Within HSE06, trigonal GeSi2 (No. 164) (+1.5% biaxial strain in the (0001) plane) is found to have a theoretical smallest direct gap of 1.550 eV.